First-principles data

Σ7(321)[$\bar{1}$11] symmetric tilt GB of CsCl-type RuAl with Al replacing Ru, number of solute atoms per unit GB area = 1.0 nm⁻² / r²SCAN (remark: not checked against measurements) / segregation energy at the most favorable site relative to the corresponding bulk RuAl site, negative if segregating: -0.60 eV